Simulation summary

With DFT-r2SCAN, we obtain for the vacancy–Ta complex (V_O–Ta_Zr) in monoclinic zirconia (charge -3, on the O site with 3 Zr at 2.05 to 2.16 Å, atom: Zr with 6 O at 2.14 to 2.53 Å and 1 Ta at 2.77 Å, 1.9 Å from the defect) a Zr Bader charge q (ground state) of 1.93 e and a Bader charge difference Δq of Zr (defective minus pristine crystal) of -0.73 e.